Calculated properties

adsorbate-free Co(0001) surface, ordered monolayer of the phosphonic acid C12H11O3P (R-PO(OH)2 → RPO3H* + ½ H2, R = biphenyl-4-yl)
functional: BEEF-vdW on rev-vdW-DF2 geometries
remark: not checked against measurements; a small difference, which magnifies errors
ΔE per added molecule (3.17 → 3.81 molecules/nm², ΔE < 0 favorable): -1.5 eV
ΔE per added molecule (3.81 → 4.76 molecules/nm², ΔE < 0 favorable): -0.1 eV

gaseous Co(OAc)2, name: bis(acetato)cobalt
functional: binary-encounter-Bethe (BEB) theory on G0W0 levels//ωB97X-D3(BJ)
remark: not checked against measurements
maximum total ionisation cross section by electron impact: 18.5 Å²
incident electron energy at maximum ionization cross section: 95 eV

stibnite antimony sulfide (Pnma), Pt(i), best-case growth conditions for incorporation, μ_Pt = -0.8 eV with the elemental standard state as zero
functional: r²SCAN+rVV10 with HSE06 band edges
remark: a lower state may be missing; not checked against measurements
E_form at the VBM (q = +4): -1.31 eV
E_form at the VBM (q = +3): -0.51 eV
E_form at the VBM (q = +2): 0.03 eV
E_form at the VBM (q = +1): 0.81 eV
E_form at the VBM (q = 0): 1.34 eV
E_form at the VBM (q = -1): 2.92 eV

homogeneous gas-phase protolytic reaction between In(CH3)3 and CH3CH2OH producing In(CH3CH2O)(CH3)2 and CH4
functional: ωB97X-D3(BJ)
length of the first reactant's indium–carbon bond undergoing reaction: 2.15 Å
BO_Mayer(In–C) of the reacting bond in reactant 1: 1.03
q_Hirshfeld(In) in the first reactant: 0.60 e
H–O interatomic distance for the bond undergoing reaction in the second reactant: 0.96 Å
MBO(H–O) for the reacting bond in the second reactant: 0.98

low-density amorphous InGaZnO4 (5.24 g/cm³), H atom (neighbours In at 1.75 Å (which has 4 O); nearest O at 2.51 and 2.61 Å) at an O vacancy holding one H (charge -1; as H on metal; the missing O was bonded to 1 In, 1 Ga and 1 Zn; nearest metals Ga at 1.5 Å, Zn at 1.7 Å, In at 2.3 Å, Zn at 3.0 Å and Zn at 3.3 Å)
functional: LAK on r²SCAN geometries
remark: such values missed their lab check, which had only other elements; a learned potential made the glass; it may ionize in a larger cell; metals trap two of the electrons, and in HSE06 such forms are almost never as stable as charge +1
C_Q (e²qQ/h) of ²H: 0.059 MHz
EFG asymmetry parameter η: 0.12

N on Si's site with added H near the interface of pseudomorphic Si0.5Ge0.5 on Si(001), located in Si, interface 1 at a distance of 3.1 Å
functional: HSE06 hybrid DFT
remark: one site in one model
integrated spin density in charge state 0: 0.00 Bohr magnetons

extra Co atom in amorphous SiOₓ with x = 1.75, charge state q = 0, lowest-energy site per supercell, averaged over supercells
functional: r2SCAN meta-GGA
remark: the glass is a bond-switching model
total magnetic moment: 1 Bohr magnetons

outward diffusion of hydrogen at the ε-TaN(10-11) surface with N termination, 9.5×10¹⁴ H atoms/cm² adlayer (8 per cell), weakest-bound atom, others on the surface, most stable site 2.15–4.3 Å deep → most stable site ≤ 2.15 Å deep, no tunneling correction
functional: rev-vdW-DF2 + harmonic transition-state theory
remark: not checked against measurements
log₁₀ rate constant (s⁻¹) at 200 °C: -9.5
log₁₀ rate constant (s⁻¹) at 300 °C: -5.5
log₁₀ rate constant (s⁻¹) at 400 °C: -2.7

amorphous In-Ga mixed oxide with a molar In-to-Ga ratio of 2:1, O atom (neighbours Ga at 1.97 Å (which has 6 O), In at 2.06 Å (5 O), In at 2.22 Å (6 O), Ga at 2.30 Å (5 O); 2.05 Å from the defect) at an O vacancy (charge +2; the missing O was bonded to 2 In and 1 Ga; nearest metals In at 2.2 Å, In at 2.2 Å, Ga at 2.9 Å, In at 3.1 Å and Ga at 3.2 Å), 1 eV line broadening, absolute energy scale set by the measured peak of ZnO
functional: LAK with a full core hole on r²SCAN geometries
remark: such values missed their lab check; a learned potential made the glass
leading-edge position of the O K-edge XAS at σ_abs = 0.25 Mb: 531.15 eV
center of mass of the O K-edge XAS spectrum between 528 and 548 eV: 538.54 eV
oxygen K-edge absorption peak energy (1st of 3 peaks): 534.6 eV
absorption peak position E_peak at the O K edge (peak 2 of 3): 538.5 eV
energy of the 3rd of 3 peaks in the O K-edge XAS spectrum: 541.8 eV

amorphous In-Ga-Zn oxide (In:Ga:Zn = 1:2:1), O atom (bonded to 1 In, 1 Ga and 1 Zn; 3.09 Å from the defect) at an O vacancy (charge 0; the missing O was bonded to 1 In, 1 Ga and 1 Zn; nearest metals In at 1.3 Å, Ga at 1.7 Å, Zn at 3.2 Å, In at 3.4 Å and Zn at 3.5 Å)
functional: r2SCAN meta-GGA
remark: not checked against measurements; a learned potential made the glass; includes a lasting rearrangement of the glass; with the core hole its sign may differ
initial-state O 1s binding energy relative to the average for oxygen in the defect-free film: -0.05 eV
initial-state O 1s core-level binding energy shift relative to the same atom in the defect-free structure: 0.28 eV

monoclinic hafnia (P21/c), C(O)-Sn(Hf), O sublattice position coordinated by 3 Hf atoms, mean separation 2.08 Å, total spin magnetization 2 μB (charge state 0), 1 μB (charge state -1), metastable state of the -1 defect
functional: HSE06 + one-dimensional multiphonon theory
remark: one charge is never the lowest (negative U); the spin is unsure; such values missed their lab check badly, and real capture can be far faster
σn (direct multiphonon, 300 K, q = 0): 6.7e-22 cm²
σn (direct multiphonon, 150 K, q = 0): 8.9e-23 cm²
σn (direct multiphonon, 450 K, q = 0): 5e-21 cm²
direct multiphonon rate coefficient for electron capture at T = 300 K into the defect with initial charge q = 0: 6.3e-15 cm³/s
local Arrhenius activation energy of the electron-capture cross-section σn at about 300 K, trap charge 0 before capture: 0.11 eV

Si(100)-(2×1), with one Cl on each dimer atom, etch step (*Si)2(*SiCl)SiCl + Cl(g) → (*Si)(*SiCl)SiCl2 + *Si• (Cl• breaking the Si-Si back bond), 1.18 nm² cell
functional: HSE06-D3(BJ)//r²SCAN+rVV10 with a ωB97M-V cluster correction
remark: not checked against measurements; without the halogen atom's spin-orbit coupling
pre-reaction adsorption energy, negative for a bound state: -0.11 eV
energy of the product relative to the separated reactants: -1.34 eV

amorphous In-Zn mixed oxide with a molar In-to-Zn ratio of 1:5, O atom (bonded to 1 In and 3 Zn; 2.97 Å from the defect) at an O vacancy holding one H (charge +1; as H on metal; the missing O was bonded to 2 In and 2 Zn; nearest metals Zn at 2.0 Å, Zn at 2.0 Å, In at 2.2 Å, In at 2.9 Å and Zn at 3.2 Å)
functional: r2SCAN meta-GGA
remark: such values missed their lab check; a learned potential made the glass
¹⁷O quadrupolar coupling constant C_Q: -3.29 MHz
EFG asymmetry parameter η: 0.74

amorphous GeSe2, reaction Se-Se + HBr → Se-Br + H-Se of one molecule with one Se-Se bond, at one 2.35 Å bond picked as typical, with the attacked Se bonded to 1 Se and 1 Ge, and the leaving Se to 1 Se and 1 Ge at an angle of 91° to the bond
functional: PBE0-D3(BJ) on r²SCAN+rVV10 geometries
remark: the same calculation in r2SCAN+rVV10 missed its lab check on reaction energies; a learned potential made the glass; includes a lasting rearrangement of the glass
ΔE_rxn (vs. free molecule + empty glass, negative = favourable): 0.16 eV

α-cristobalite SiO2(101) surface with 4.9 single silanol groups/nm², reaction Zr-O-H* + SiMe3(NMe2) → Zr-O-SiMe3* + HNMe2 (next cycle's ligand exchange; following O-H* + ZrCl4 → O-ZrCl3* + HCl and then O-ZrCl3* + H2O → O-ZrCl2(OH)* + HCl and then O-ZrCl2(OH)* + H2O → O-ZrCl(OH)2* + HCl and then O-ZrCl(OH)2* + H2O → O-Zr(OH)3* + HCl; the grafted Zr is bonded to one O and one OH of the surface), in-plane supercell area of 1.63 nm²
functional: rev-vdW-DF2//r²SCAN+rVV10
remark: r2SCAN+rVV10 missed its lab check on barriers; the barrier may be largely the molecule's release from another site
reaction barrier with respect to the adsorbed initial state: 0.44 eV
ΔETS (vs. separated reactants): -0.41 eV
reverse activation barrier Ea,r with respect to the adsorbed products: 0.85 eV
overall Ea (max. rise from any state to a later state, incl. desorption): 0.44 eV

wurtzite AlN (P63mc), Ga on Al's site next to O on N's site, charge -1, C1 but nearly Cs symmetry, atom: the defect's O, with 3 Al as neighbours
functional: r2SCAN meta-GGA
largest eigenvalue of the on-site force-constant matrix (all other atoms held fixed): 26.1 eV/Å²
on-site force constant along the intermediate principal axis (all other atoms fixed): 20.2 eV/Å²
on-site IFC (softest axis, other atoms fixed): 8.30 eV/Å²

β-Si3N4(0001) covered with NH2 (6.0 nm⁻²) and NH (6.0 nm⁻²), band of the Si-N stretch of NH2 bonded to Hf and Si (the lower in wavenumber of 2 such; one mode per cell) at the reacting site after the step N-H* + HfBr4 → N-HfBr3* + HBr, in-plane cell area of 1.5 nm²
functional: DFT (PBEsol)
remark: such values missed their lab check in r2SCAN+rVV10; the product may have lower forms; less sure, as it couples to atoms that were held
vibrational frequency in the harmonic approximation: 739 cm^-1

initially bare monoclinic ZrO2(-111), then modified (O replaced by 2 Cl: 0.8 per nm²), recoil ejection of Cl from the surface, kick along the outward normal to the Cl atom, which has 2 Cl-Zr bonds to the surface and lies 0.16 Å below the highest atom, 1.33 nm² cell at 0 K, one trajectory after a recoil of 6.208 eV
functional: r²SCAN molecular dynamics
elevation of Cl relative to its starting height at an elapsed time of 9.18 fs: 0.52 Å
elevation of Cl relative to its starting height at an elapsed time of 19.38 fs: 1.06 Å
elevation of Cl relative to its starting height at an elapsed time of 28.8 fs: 1.50 Å
elevation of Cl relative to its starting height at an elapsed time of 41.38 fs: 2.04 Å
elevation of Cl relative to its starting height at an elapsed time of 55.44 fs: 2.57 Å
elevation of Cl relative to its starting height at an elapsed time of 68.3 fs: 3.01 Å

O-back-bonded Si dangling bond (two Si neighbours plus one O) near SiO2 on Si(001), model 3, 0.7 Å into the Si from interface 2, total charge 0, reaction: Si-H + H′2 → Si-H′ + HH′
functional: RPBE
remark: one path at one site in one model; the same calculation in HSE06 missed its lab check
energy of the reaction's starting structure, taking the isolated uncharged passivated site plus H2 in vacuum as zero: 1.11 eV
energy of the transition state with respect to a lone neutral passivated site and a free H2 molecule: 2.44 eV

GaN (gallium nitride) (F-43m), cleavage along the (110) plane, gallium and nitrogen in the top layer of each fracture surface, split between planes spaced 1.59 Å apart
functional: r2SCAN meta-GGA
remark: on a k-mesh that may miss the band edges
calculated band gap at large rigid separation: 1.26 eV

polar orthorhombic (Pca21) HfO2 with La on 12.5% of the cation sites and Mo on 6.25% of the cation sites, stress-free, one quasi-random Hf26La4Mo2O64 cell, single domain, axis 1 the long one and 3 along the polarization as counted from fluorite
functional: DFT-LDA
remark: not checked against measurements
piezoelectric coefficient e33: -1.77 C m⁻²
piezoelectric coefficient e31: -1.65 C m⁻²
piezoelectric coefficient e32: -1.21 C m⁻²
piezoelectric coefficient e15: -0.11 C m⁻²
piezoelectric coefficient e24: 0.76 C m⁻²

bond-breaking step CH3CH2OH* → CH2CH2OH* + hydrogen adatom on molybdenum (110) with a preadsorbed N(CH3)2 density of 4.5 nm⁻², in-plane cell area 1.12 nm²
functional: optB88-vdW//rev-vdW-DF2
remark: the same calculation in rev-vdW-DF2 missed its lab check on clean surfaces' barriers; the layer rearranges into a higher form than its reference, and a lower one may exist; it binds differently on the clean surface
transition-state energy relative to that on the clean surface, both referenced to the gas phase: 0.81 eV

nickel on Ru sites in the RuAl(110) / N-terminated TiN(111) coincidence interface, site of lowest segregation energy, one solute atom per 1.64 nm², near-coincidence match of 13:21 surface cells, in-plane rotation 11.3°, misfit accommodated by straining TiN 1.7% and -1.2%
functional: r2SCAN meta-GGA
remark: an idealized interface, with no sites tried inside the TiN
minimum Ni-N distance from the solute: 1.91 Å
minimum Ni-Al distance from the solute: 2.47 Å
net Bader charge of the Ni solute: -0.75 e
atomic volume of the Ni solute (Voronoi): 11.9 Å3

amorphous In-Zn mixed oxide with a molar In-to-Zn ratio of 2:1, O atom (bonded to 3 In; 2.67 Å from the defect) at interstitial H (charge -1; as H on metal; nearest metals In at 1.8 Å, In at 1.9 Å, Zn at 2.9 Å, In at 3.0 Å and In at 3.2 Å)
functional: r2SCAN meta-GGA
remark: such values missed their lab check; a learned potential made the glass; usually not the lowest form at this charge
¹⁷O quadrupolar coupling constant C_Q: 4.54 MHz
EFG asymmetry parameter η: 0.36

bare NiSi (010) substrate (Pnma axes, b < a, c), surface Ni atom (bonded to H and 4 Si, and to C and B of the adsorbate; 0.2 Å above the adsorbate-free surface's top heavy atom) beside intact adsorbed BMe3, coverage 0.89 × 10¹⁴ cm⁻²
functional: r²SCAN+rVV10
remark: the thin slab distorts; the surface is metastable, as it has a lower form
bond length d(Ni-H): 1.80 Å
length of the shortest nickel–silicon bond: 2.26 Å
Ni-Si bond length (max): 2.39 Å
r(Ni_surf–C_ads): 2.22 Å
r(Ni_surf–B_ads): 2.25 Å

(010)-oriented 180° domain boundary in polar orthorhombic Hf0.5Zr0.5O2, space group Pca2_1, with the tetragonal pattern reversed and the polar layers in register, which is locally Pbca, cations ordered in planes that alternate along c, at +1% biaxial strain across the polar axis
functional: HSE06 on r²SCAN+rVV10 geometries
remark: not checked against measurements
wall energy: 12 mJ/m²

NbAl3 (niobium trialuminide) (I4/mmm), D0₂₂, [100] uniaxial-stress tension (transverse and shear stresses zero)
functional: r2SCAN meta-GGA
ΔV/V0 at 1% tensile strain: 0.5 %
ΔV/V0 at 2.5% tensile strain: 1.4 %
ΔV/V0 at 5% tensile strain: 2.9 %
ΔV/V0 at 7.5% tensile strain: 4.4 %
ΔV/V0 at 10% tensile strain: 6.0 %
ΔV/V0 at 12.5% tensile strain: 7.6 %

β-ZrF4(100), ligand transfer F* + CH3COOH → CH3COO* + HF, which hands CH3COO to a top Zr atom (originally bonded to 6 F), 1.54 nm² cell
functional: ωB97M-V//r²SCAN+rVV10
remark: r2SCAN+rVV10 missed its lab check on barriers; a lower path may exist; the product has a lower form
overall activation barrier including product desorption (maximum energy increase from any state to a subsequent one): 1.90 eV

amorphous multicomponent oxide with In, Ga and Zn cations in a mole ratio of 3:2:1, Ga atom (bonded to 4 O; 2.51 Å from the defect) at an O vacancy (charge +2; the missing O was bonded to 1 In, 1 Ga and 1 Zn; nearest metals In at 2.2 Å, Ga at 2.5 Å, Zn at 2.7 Å, Zn at 2.7 Å and In at 3.5 Å)
functional: HSE06 on r²SCAN geometries
remark: such values missed their lab check; a learned potential made the glass
nuclear quadrupole coupling constant C_Q of ⁷¹Ga: 28.8 MHz

amorphous In-Zn mixed oxide with a molar In-to-Zn ratio of 1:3, In atom (with a share of the trapped electrons; neighbours O at 2.12, 2.23, 2.26, 2.26 and 2.45 Å; nearest metal In at 3.04 Å; 2.0 Å from the defect) at an O vacancy (charge 0; the missing O was bonded to 2 In and 2 Zn; nearest metals In at 1.5 Å, In at 2.0 Å, Zn at 2.5 Å, Zn at 2.9 Å and Zn at 3.0 Å)
functional: LAK ΔSCF on r²SCAN geometries
remark: not checked against measurements; a learned potential made the glass; includes a lasting rearrangement of the glass
In 3d BE shift vs. mean In BE of the defect-free film: -0.24 eV

Ga_Si defect near the interface between amorphous SiO2 and the amorphous InGaZnO4 beneath it, within a-SiO2, 5.7 Å beyond interface 2, first shell of 4 O
functional: HISS
remark: one site in one model; a metastable level in HSE06; involves a charge at which the stack's own anions bond to each other; the same calculation in HSE06 missed its lab check
ε(+1/0) − E_VBM, a-InGaZnO4: 2.01 eV

Zn_Al defect near the interface between amorphous Al2O3 and the amorphous InGaZnO4 beneath it, within a-Al2O3, 5.0 Å beyond interface 1, first shell of 5 O
functional: HSE06 hybrid DFT
remark: one site in one model; not converged with the cell's size; this method missed its lab check
defect effective U parameter centered on charge state 0: 1.22 eV